At the HSE06 on r²SCAN+rVV10 geometries level, polar orthorhombic (Pca21) Hf0.5Zr0.5O2 with Y on 12.5% of the cation sites and compensating vacancies on 3.12% of the O sites (lattice-matched to the polar phase's (111) plane under -2% biaxial strain, own minimum-energy orientation, cation disorder from a single Hf14Zr14Y4O62 SQS) (remark: not checked against measurements) shows a top of the occupied states relative to that of the polar orthorhombic Pca2_1 film, anion-aligned of 0.00 eV and an anion-aligned conduction band edge, with the polar Pca21 film's conduction band edge as zero of 0.00 eV. According to HSE06-D3(BJ)//r²SCAN+rVV10, the etch step (*Si)2SiBr2 + HCl(g) → (*Si)SiBr2Cl + *SiH (HCl breaking the Si-Si back bond; once the site has reacted with 1 Br2) on Si(100)-2×1 with the dangling bond of every dimer atom saturated by one Br (in-plane cell area of 1.18 nm²) (remark: r2SCAN+rVV10 missed its lab check on barriers; a barrierless path may exist; a lower path may exist; includes the strain of a crowded layer; one ligand starts as a bridge to another atom) has a reaction barrier measured from the adsorbed initial state of 2.14 eV, an E(TS) − E(separated reactants) of 1.91 eV and a reverse barrier of 1.67 eV. At the level of a mean-field microkinetic model on RPBE//rev-vdW-DF2 (worse than guessing on published processes), thermal ALD of RuAl on Al/Ru-terminated RuAl(110) from Ru(acac)2(CO)2, then Al(CH3CH(CH2)CH3)3 (doses: 10 Pa for 2 s then 100 Pa for 10 s, with 5 s purges, acac: acetylacetonate) (remark: this model missed its lab check; the model has no sink for the precursor's carbon, so any that stays limits growth; no growth of RuAl, with solid C favoured; that may be false, as this functional puts deposition too far uphill; not yet steady) shows a net Al growth per cycle at 200 °C of 0.010 atoms/nm² and a net Ru growth per cycle at 200 °C of 0.00 atoms/nm². At the r²SCAN+rVV10//rev-vdW-DF2 level, the reaction Ni(CH2CHCH2)(Cp)* → Ni(CH2CHCH2)* + (Cp)* on Al/Ni-terminated NiAl(110) precovered with 5.3 CH3 per nm² (A = 0.94 nm²) (remark: the same calculation in rev-vdW-DF2 missed its lab check on clean surfaces' barriers; the saddle has no imaginary mode on a rigid slab; a lower path may have been missed; DFT didn't follow the whole path) shows an energy barrier for the surface reaction from the adsorbed initial state of 1.21 eV and an apparent activation energy relative to the gas-phase reactant of 0.49 eV. At the harmonic transition-state theory on optB88-vdW//rev-vdW-DF2 level, the reaction Hf(CH3O)(MeCp)2(CH3)(NH2)* → Hf(CH3O)(MeCp)2(CH3)(NH)* + H* on Hf/N-terminated HfN(100) (remark: the same calculation in rev-vdW-DF2 missed its lab check on barriers; DFT didn't follow the whole path) shows a 200 °C forward rate constant, log10(k/s⁻¹) of 3.1, a 300 °C forward rate constant, log10(k/s⁻¹) of 4.9, a 400 °C forward rate constant, log10(k/s⁻¹) of 6.1 and a common logarithm of the rate constant of the back reaction in s⁻¹ per site, at 300 °C and unit coverages of 1.5. At the RPBE at r²SCAN's lattice level, a complex of a phosphorus-on-indium antisite and a phosphorus-on-indium antisite in zinc-blende indium monophosphide (charge -2, C1 symmetry, local vibrational mode: the 3rd highest of 10 found about its light atoms, mainly a stretch of P-P) (remark: further local modes may be missing) shows a harmonic frequency calculated in the 64-atom host supercell with one k-point of 416 1/cm. According to r²SCAN, a Zn atom (bonded to 3 O; to 4 O without the defect; 1.34 Å from the defect) at an O vacancy with one H 3.7 Å away (charge -1; as H on metal; the missing O was bonded to 4 Zn; the metals nearest to the vacant site are Zn at 1.3 Å, Zn at 1.7 Å, Zn at 1.7 Å, Zn at 2.8 Å and In at 3.3 Å) in amorphous In-Zn oxide (In:Zn = 1:3) (remark: such values missed their lab check; a learned potential made the glass; it may ionize in a larger cell; metals trap two of the electrons, and in HSE06 such forms are almost never as stable as charge +1; includes a lasting rearrangement of the glass) has a C_Q(⁶⁷Zn) of 30.8 MHz and a quadrupole asymmetry parameter η of 0.16. According to r²SCAN, Al on Hf's site next to a vacancy of O in monoclinic HfO2 (P21/c) (on the O site with 4 Hf neighbours at a mean 2.20 Å, net spin 0 μB at charge -1 and 1 μB at charge -2) (remark: the pair isn't bound at some charges; one charge would lose its carrier to a band; such energies were too low in their lab check) has a vertical photoionization energy for electron emission from charge state -2 of 0.62 eV. At the BEEF-vdW on rev-vdW-DF2 geometries level, an ordered monolayer of the alkyne C8H6 (R-C≡CH → RCC* + ½ H2, R = phenyl) on bare Co(0001) substrate (remark: not checked against measurements; a small difference, which magnifies errors) shows a reaction energy ΔEr per molecule inserted into the monolayer (from 3.17 to 3.81 molecules/nm², negative if downhill) of -1.6 eV and a reaction energy ΔEr per molecule inserted into the monolayer (from 3.81 to 4.76 molecules/nm², negative if downhill) of -1.1 eV. At the ωB97M-V//ωB97X-D3(BJ) level, the gas-phase dissociative ionization e⁻ + AlMe2(iPr-amd) → AlMe2⁺ + iPr-amd + 2 e⁻ (iPr-amd: N,N'-diisopropylacetamidinato) (remark: not checked against measurements) shows a 0 K thermochemical limit for the reaction of 11.32 eV. According to transition-state theory on rev-vdW-DF2//r²SCAN+rVV10, the reaction O-AlEt2* + O3 → O-AlEt(CH2CH2-OOOH)* (oxidant's insertion; following O-H* + AlEt3 → O-AlEt2* + C2H6; the grafted Al is bonded to one O and one OH of the surface) on hydroxylated α-Al2O3(0001), with 15.3 bridging OH per nm² (1.37 nm² cell) (remark: not checked against measurements; a barrierless path may exist; a lower path may exist; one determinant describes ozone poorly) has a base-10 logarithm of the per-site rate (s⁻¹, per free site) of barrier crossing from the gas at 1 Torr and 400 °C of 4.8. According to ωB97M-V/SMD//B3LYP-D4 with 12 explicit outer waters plus a DLPNO-CCSD(T) correction found without them, the reaction of [SiO(OH)3]⁻ with C6H6O in water to give [SiO(C6H5O)(OH)2]⁻ and H2O (ligand, in any protonation state: phenolate) (remark: not checked against measurements, and ωB97M-V/SMD's mean absolute error on binding constants is 2.5 log units) has a log Keq at 25 °C of -1.3. At the RPBE level, near-interfacial oxygen vacancy in the SiO2/Si(110) system (2.6 Å into the amorphous SiO2 from interface 1, total charge 0, reaction: Si-Si + a free H atom → Si• + H-Si, or a bridge of H) (remark: one path at one site in one model; not checked against measurements) shows an EIS relative to neutral site + free H atom of 0.39 eV and an E_fin relative to the isolated neutral site and a free H atom of -0.59 eV. According to r²SCAN, cubic SrTiO3 (Pm-3m) with Ce on 3.7% of the Ti sites (6.2×10²⁰ cm⁻³) (periodic array of neutral dopants, at the undoped r2SCAN lattice, no spin-orbit coupling) (remark: not checked against measurements; forms that distort the whole host were lower) has a doping-induced energy shift of the bottom level of the split CB edge manifold of 0.026 eV, a Bloch spectral weight of the lowest-lying level of the split CB edge of 83 %, a ΔE of the second-lowest split CBM level (doped minus undoped) of 0.332 eV and a spectral weight carried by the second-lowest level arising from the conduction-band-edge splitting of 15 %. At the HSE level, a sodium substitutional in C (carbon) (Fd-3m) (charge -1, spin 1, about C2v symmetry, nucleus: C with 4 C at 1.52 to 1.54 Å, 3.65 Å from the atom with the most spin, mean of 6 alike) shows an isotropic HFCC for ¹³C of 5.00 MHz, a dipolar part of the ¹³C hyperfine interaction, (A∥ − A_iso)/2 of 0.85 MHz, a N↑ − N↓ in the atom's Voronoi cell of 0.011 electrons, an atomic s spin population ρs (PAW sphere) of 0.002 electrons and a PAW-sphere p spin population of the atom of 0.007 electrons. At the r²SCAN+rVV10 on r²SCAN geometries level, an extra Rh atom in amorphous SiOₓ with x = 1.5 (charge state +3, EF at midgap, averaged over the lowest-energy site of each cell) (remark: not checked against measurements; the glass is a bond-switching model; the glass settled further in some cells) shows an E_sol (ref. bulk Rh) of 6.96 eV and an incorporation energy relative to an isolated Rh atom of 1.17 eV.